Computed values

- Ta2NbWRu2 (Cmmm), at 15 GPa: r²SCAN lowest zone-center optical phonon frequency (negative if imaginary) 111.3 cm⁻¹
- tetragonal Ag₂InGaS₄ (I4̄): r²SCAN lowest zone-center optical phonon frequency (negative if imaginary) 32.31 cm⁻¹, directionally averaged lattice thermal conductivity κ_L at 300 K 0.982 W/m·K, κ_lat ⊥ c at 300 K 1.011 W/m·K, κ_L along the c axis at 300 K 0.925 W/m·K, orientation-averaged phonon thermal conductivity at 300 K for isotopically pure material 0.985 W/m·K
- D022 vanadium trialuminide, biaxially strained by +0.5% in the (110) plane: DFT-LDA lowest zone-center optical phonon frequency (negative if imaginary) 220.3 cm⁻¹
- trigonal MgLaPt₂P₂ (P3̄m1), with the lattice vectors of MgLaNi₂P₂: PET-OMat-S (machine-learned potential) lowest zone-center optical phonon frequency (negative if imaginary) 89.55 cm⁻¹